DFT results

According to vdW-DF-cx, palladium(II) selenide (P63/mmc) has a density of states within about 0.4 eV of the Fermi level of 0.546 states/eV per atom.
At the HSEsol level, the (100) surface of Ba2HgSb2 (Cmc21) (4.9 Å film) (remark: doubtful: it includes the strain energy of another functional's geometry) shows a surface energy of 0.54 J/m2.